Calculated properties

With r2SCAN ΔSCF on r2SCAN+rVV10 geometries, we obtain for a Si atom (in C2H6Si; bonded to 2 C, and to 3 Rh of the surface) of the adsorbed product of the step SiMe3* → SiMe2* + Me* (earlier: SiMe3(NMe2) dissociates at its bond to NMe2) on pristine rhodium (111) substrate (coverage 1.01 per nm²) (remark: not checked against measurements; the product may have lower forms) a core-level Si 2p3/2 binding-energy shift (relative to Si bonded to N and 3 C in gaseous SiMe3(NMe2), after adding the adsorbate-free surface's work function) of -1.62 eV, an initial-state part of the Si 2p3/2 shift (relative to Si bonded to N and 3 C in gaseous SiMe3(NMe2), after adding the adsorbate-free surface's work function) of 1.54 eV and a final-state (screening) part of the Si 2p3/2 shift (relative to Si bonded to N and 3 C in gaseous SiMe3(NMe2), after adding the adsorbate-free surface's work function) of -3.16 eV.
Calculations on SiH3Cl adsorbed on Si-terminated PtSi(011) (axes b < a < c) precovered with 5.1 F per nm² (1.58 nm² cell) with optB88-vdW//rev-vdW-DF2 (remark: the same calculation in rev-vdW-DF2 missed its lab check on clean surfaces) yield an adsorption energy E<sub>ads</sub> (negative = bound) of -0.45 eV and a change in E<sub>ads</sub> with respect to the pristine surface (positive = less strongly bound) of -0.05 eV.
Calculations on interstitial Co in amorphous Sc<sub>2</sub>O<sub>3</sub> (mean over cells' lowest sites) with HSE06 on r2SCAN geometries (remark: not checked against measurements; a learned potential made the glass) yield a (3+/2+) thermodynamic transition level above the valence band edge of 1.64 eV, a (2+/1+) thermodynamic transition level above the valence band edge of 3.47 eV and a (1+/0) thermodynamic transition level above the valence band edge of 4.31 eV.
With r2SCAN+rVV10, we obtain for the reaction Y(hfac)* + 2 F* → YF2(hfac)(g) at the added Y atom (originally bonded to 6 F) on YF<sub>3</sub>(010) slab with one more YF<sub>3</sub> unit (1.66 nm² cell) (remark: not checked against measurements) a desorption energy of the volatile etch product of 3.26 eV.
With r²SCAN, we obtain for V migration by the vacancy mechanism in WC (P-6m2) (on W's site, paired with a vacancy of W) a QTAIM charge of V in the ground-state configuration of 1.50 e, a local magnetic moment on V in the most stable configuration of 0 μ_B, a defect-induced volume change upon relaxation, lowest-energy state of -4.3 Å^3 and a nearest vanadium-carbon separation in the lowest-energy state of 2.15 Å.
With r2SCAN + T-matrix and Boltzmann transport, we obtain for a Hf-on-Al substitution (HfAl) in alpha-Al<sub>2</sub>O<sub>3</sub> (R-3c, No. 167) (charge -1, no free-carrier scattering, 1e20 defects/cm³) (remark: this method missed its lab check on dopants that give free carriers; the defect's scattering is probably a little low) a defect contribution to the mean phonon scattering rate at 2 THz of 6.8 ns⁻¹, a defect contribution to the mean phonon scattering rate at 3 THz of 160 ns⁻¹, a defect contribution to the mean phonon scattering rate at 4 THz of 510 ns⁻¹, a defect contribution to the mean phonon scattering rate at 6 THz of 180 ns⁻¹, a defect contribution to the mean phonon scattering rate at 8 THz of 200 ns⁻¹ and a defect contribution to the mean phonon scattering rate at 12 THz of 210 ns⁻¹.
Calculations on cleavage through a sheet of Si on Ta sites in the (10-10) plane of TaN (P-6m2) (WC-type structure, 2.95 Si per nm² or 1 per 4 primitive cells of the plane, neutral cell, cut between atomic planes 1.70 Å apart, with N outermost on one side and Ta on the other) with RPBE on rescaled r2SCAN geometries (remark: not checked against measurements; may be of another magnetic state; the clean faces are a reconstruction, which may need heat to form) yield a segregation energy per Si atom from the bulk to the relaxed fracture surface (negative for an embrittler) of -0.58 eV, a relative change in relaxed work of separation with respect to the pure crystal of -9.2 % and a relaxed W<sub>sep</sub> (total for the two surfaces) of 2.65 J/m^2.
With rev-vdW-DF2, we obtain for the reaction I2* → 2 I* on Si-terminated MnP-type RhSi(011) (axes b < a < c) precovered with 8.8 Cl per nm² (1.58 nm² cell) (remark: this method missed its lab check on clean surfaces' barriers; the saddle has no imaginary mode on a rigid slab) an E<sub>a</sub> from the adsorbed reactant of 0.54 eV and a reverse activation energy relative to the separately adsorbed products of 1.83 eV.
With r²SCAN, we obtain for Cd on Al's site in RuAl (Pm-3m) (rich limits set by the pure elements or spontaneous vacancies, ignoring other compounds) (remark: not checked against measurements) a dissolution energy of Cd from bulk Cd (Ru-rich) of 1.71 eV and a dissolution energy of Cd from bulk Cd (Al-rich) of 3.13 eV.
Calculations on the aqueous cleavage of the Ta-N bond of TaO(OH)2-NHTaO(OH)2 (a cluster model of the oxidised surface of a nitride of Ta) by HO2⁻ (keeping its O-O bond) (3 further explicit waters, etchant at 1 mol/L, a path on which the metal first binds the new group) with ωB97M-V/SMD//B3LYP-D4 (remark: this method missed its lab check; includes the metal's uptake of water; the metal may hold too few waters; forms with a further bridge, which can be much lower, were left out) yield an electronic energy of the third intermediate relative to the separated reactants, with the bond whole and a new group other than water on the metal of -294.2 kJ mol⁻¹ and an electronic energy change from the isolated reactants to the fourth TS (cleavage of the tantalum–nitrogen bond) of -218.5 kJ mol⁻¹.
Calculations on a pair made of a vacancy on the O sublattice and a Zr-on-Y substitution (VO–ZrY) in C-type Y<sub>2</sub>O<sub>3</sub> (charge -1, on the Y site with 6 O at 2.25 to 2.33 Å, atom: O with 3 Y at 2.25 to 2.28 Å and 1 Zr at 2.39 Å, 2.4 Å from the defect) with r²SCAN (remark: the ground state's spin is unsure; the vacancy's electrons may be shared out unevenly) yield a ground-state Bader charge of O of -1.48 e and a change in O Bader charge relative to the perfect crystal of -0.01 e.
With HSE, we obtain for a Ni-on-Hf substitution (NiHf) in zircon-type HfSiO<sub>4</sub> (charge -2, spin 1, about C2v symmetry, nucleus: Si with 4 O at 1.61 to 1.64 Å, 3.45 Å from the atom with the most spin, mean of 2 alike) (remark: the isotropic part lacks core polarization) a ²⁹Si isotropic hyperfine coupling constant of -2.95 MHz and an anisotropic part b of the silicon-29 hyperfine interaction (where A∥ = a + 2b) of -0.55 MHz.
With r2SCAN + Landauer transport, we obtain for O interstitial at the asymmetric Σ27 (1 -4 1)/(-11 -4 5) grain boundary in fcc Ir (35.4° misorientation) (site ranked 64 of 123 from the most stable by a learned potential, 1.06 solute atoms per nm²) (remark: this method missed its lab check on pure metals' clean boundaries) a solute-induced increase in specific grain boundary resistance of 0.129 fΩ m², a resistance-area product of 0.751 fΩ m², a mean probability of electron backscattering into the (1 -4 1) grain for incidence from that grain of 60.8 %, a mean probability of electron backscattering into the (-11 -4 5) grain for incidence from that grain of 60.0 % and a G/A (Landauer) of 0.8052 ×10¹⁵ S/m².
Calculations on a surface Ga atom (bonded to 3 As, and to F of the adsorbate; 0.2 Å below the adsorbate-free surface's top heavy atom) beside reacted XeF2 (split into Xe (with no bond to the surface), F (on Ga) and F (on As)) on clean GaAs(110) slab (coverage 0.74 per nm²) with r2SCAN ΔSCF on r2SCAN+rVV10 geometries (remark: its lab check passed, but had no case like this; other products may be lower) yield a Ga 2p3/2 binding energy shift relative to the substrate peak of -0.04 eV, a ΔBE_initial(Ga 2p3/2) vs. substrate peak of -0.60 eV and a Ga 2p3/2 XPS shift due to final-state effects, measured from the substrate's own peak of 0.56 eV.
Calculations on the reaction Ca* + 2 F* + 2 Si(CH3)3(OCH3)(g) → Ca vacancy + Ca(OCH3)2(g) + 2 SiF(CH3)3(g) at a top Ca atom (originally bonded to 7 F) on CaF<sub>2</sub> (111) surface (1.52 nm² cell) with ωB97M-V//r2SCAN+rVV10 (remark: r2SCAN+rVV10 missed its lab check on which materials etch) yield a ΔE<sub>rxn</sub> per atom removed (overall reaction) of 6.94 eV.
With HSE06 on r2SCAN geometries, we obtain for an O atom (bonded to 1 In and 2 Ga; 3.01 Å from the defect) at an O vacancy holding one H (charge +1; as H on metal; the missing O was bonded to 2 Ga and 1 Zn; nearest metals Ga at 1.6 Å, Zn at 2.6 Å, Ga at 2.7 Å, Ga at 2.9 Å and Ga at 3.1 Å) in amorphous In-Ga-Zn oxide (In:Ga:Zn = 1:2:1) (remark: such values missed their lab check; a learned potential made the glass) a ¹⁷O quadrupolar coupling constant C_Q of 5.01 MHz.
Calculations on P_Ru at the RuAl(110)//Ti(0001) CSL interface (one solute atom per 1.26 nm², matched at 10:18 surface cells, rotated by 5.3°, Ti strained by -2.2% and -4.2%) with GGA-PBEsol (remark: not checked against measurements; an idealized interface, with no sites tried inside the Ti) yield a segregation energy at the most stable site, relative to a substitutional site in bulk RuAl (negative = favorable segregation) of -0.42 eV.
With PBE0-D3(BJ)//ωB97X-D3(BJ), we obtain for the gas-phase ligand exchange Ru(MeCp)2 + AlCl3 → Ru(MeCp)Cl + Al(MeCp)Cl2 (remark: not checked against measurements) a ΔH<sub>TS</sub> (298 K, singlet, step 1 of 2, vs. separated reactants) of 41.4 kJ mol⁻¹.
Calculations on the gas-phase ligand exchange NbH3F2 + SiH4 → NbH4F + SiH3F with ωB97M-V//ωB97X-D3(BJ) (remark: not checked against measurements) yield a heat of reaction ΔH at 298 K of 105.1 kJ mol⁻¹, a Gibbs free energy change for the reaction at 100 °C and 1 bar of 95.9 kJ mol⁻¹, a Gibbs free energy change for the reaction at 200 °C and 1 bar of 93.5 kJ mol⁻¹, a Gibbs free energy change for the reaction at 300 °C and 1 bar of 90.9 kJ mol⁻¹ and a Gibbs free energy change for the reaction at 400 °C and 1 bar of 88.4 kJ mol⁻¹.
Calculations on an F atom (bonded to Cl, and to Ti of the surface; one of 2 alike) of intact adsorbed ClF3 on clean anatase TiO<sub>2</sub>(101) (coverage 0.86 per nm²) with r2SCAN ΔSCF on r2SCAN+rVV10 geometries (remark: not checked against measurements; at best metastable, as a reacted form is lower) yield an initial-state part of the F 1s shift (relative to F bonded to Cl in gaseous ClF3, F-Cl 1.71 Å) of 0.42 eV.
Calculations on the etch step (*Si)2SiBr2 + H(g) → (*Si)SiHBr2 + *Si• (H• breaking the Si-Si back bond; once the site has reacted with 1 Br2) on Si(100)-(2×1) passivated with one Br per dimer atom (two per dimer) (1.18 nm² cell) with HSE06-D3(BJ)//r2SCAN+rVV10 (remark: not checked against measurements; includes the strain of a crowded layer; one ligand starts as a bridge to another atom; other bonds change too) yield a minimum ΔE<sub>rxn</sub> over the sites sampled (separated reactants → product) of -2.18 eV.
Calculations on the band of the O-H stretch of OH bonded to two Hf (the higher in wavenumber of 2 such; one mode per cell) at the reacting site after the step O-H* + O-MoO2Cl* → (O)2MoO2* + HCl (earlier: MoO2Cl2 binds at O-H and loses Cl as HCl) on OH-terminated monoclinic HfO<sub>2</sub>(001) (7.6 bridging OH nm⁻²) (1.1 nm² cell) with rev-vdW-DF2 (remark: such values missed their lab check in r2SCAN+rVV10; the product may have lower forms) yield a harmonic normal-mode frequency of 3720 1/cm.
With LAK with a full core hole on r2SCAN geometries, we obtain for an O atom (neighbours Ga at 1.81 Å (which has 4 O), Ga at 1.82 Å (4 O), Zn at 2.07 Å (4 O); 3.41 Å from the defect) at an O vacancy (charge 0; the missing O was bonded to 2 Ga and 1 Zn; nearest metals Ga at 1.2 Å, Ga at 1.6 Å, Zn at 2.5 Å, Ga at 3.1 Å and Ga at 3.3 Å) in amorphous ternary oxide containing gallium and zinc in a mole ratio of 5 to 1 (1 eV broadening, energy scale calibrated to ZnO's measured peak) (remark: not checked against measurements; a learned potential made the glass) a X-ray absorption cross section at the single peak of the oxygen K edge of 1.09 Mb.
Calculations on silicon-doped wurtzite Al<sub>0.75</sub>Sc<sub>0.25</sub>N (6.25% of the cation sites) with 2.08% compensating cation vacancies ((0001) film at +3% biaxial strain, one quasi-random Al32Sc12Si3N48 cell, uniform polarization reversal through the layered hexagonal structure) with GGA-PBEsol (remark: the same calculation in r2SCAN+rVV10 missed its lab check; real films switch at far lower fields) yield an intrinsic coercive field from the maximum slope of the switching path, forward of 11.2 MV/cm and an intrinsic coercive field from max. dE/dP along the path, backward switching of 11.3 MV/cm.
With r²SCAN, we obtain for one O atom captured by the Si monovacancy in hexagonal TaSi<sub>2</sub> (P6<sub>2</sub>22, No. 180) (O next to 1 Si) a nearest O–Si separation of 1.68 Å and an O–vacancy distance (vacancy on the nearest ideal Si site) of 1.08 Å.
Calculations on the gas-phase protolysis GaH2(CH3) + H2 → GaH3 + CH4 with PW6B95-D3(BJ)//ωB97X-D3(BJ) yield a heat of reaction ΔH at 298 K of -25.8 kJ mol⁻¹.
With RPBE, we obtain for Au located at the Σ5 (001) twist grain boundary of bcc Mo (one solute atom per 0.99 nm²) (remark: the same calculation in r2SCAN missed its lab check) a min E<sub>seg</sub> vs. substitutional solute in bulk Mo (E<sub>seg</sub> < 0: segregation favored) of -1.12 eV.
With rev-vdW-DF2, we obtain for SiH<sub>3</sub>CH<sub>3</sub> on the Si-terminated tetragonal MoSi<sub>2</sub>(112) surface at an initial F coverage of 16.9 atoms/nm² (1.24 nm² cell) (remark: the surface itself rearranges; the layer has a lower arrangement that the search missed; may include a further rebuilding of the surface) a length of the C–H bond in the adsorbed state of 1.10 Å, a length of the C–Si bond in the adsorbed state of 1.88 Å and a length of the Si–H bond in the adsorbed state of 1.49 Å.
With one-shot HSE06 on r2SCAN+rVV10 orbitals and geometries, we obtain for an unsupported (010) nanosheet comprising 6 cationic layers of orthorhombic Pca21-ZrO<sub>2</sub> (polar axis c, with 4 H2O taken up on each face per 27 Å² cell) (remark: this method missed its lab check; some molecules are loosely bound and turn easily; sensitive to the arrangement of H; the k-mesh can miss a band edge) an IP (bulk VBM, average of both sides) of 8.58 eV.
Calculations on a Sr-on-In substitution (SrIn) in cubic ordered In<sub>0.25</sub>Al<sub>0.75</sub>As (P-43m, No. 215) (an ordered alloy) with r2SCAN with HSE06 band edges (remark: a further charge may be stable; this method missed its lab check) yield a maximum stable charge state of 0.00 e and a lowest stable charge state q of -1 e.
Calculations on the Mo((CH<sub>3</sub>)<sub>3</sub>CN)2 adsorbate on the Si-terminated Mo<sub>5</sub>Si<sub>3</sub>(110) slab with rev-vdW-DF2 yield a sum of net atomic Bader charges over the adsorbate of -1.06 e, an adsorbate-induced work function change, one adsorbate per 1.68 nm² of -0.77 eV and a highest harmonic wavenumber of the adsorbate of 3026 1/cm.
Calculations on an adsorbed H atom on the Si-terminated Mo<sub>3</sub>Si(110) surface precovered with 5.9 O atoms/nm² (1.35 nm² cell) with rev-vdW-DF2 yield a sum of net atomic Bader charges over the adsorbate of -0.59 e, a Δφ on adsorption of 0.01 eV and a highest harmonic wavenumber of the adsorbate of 2015 1/cm.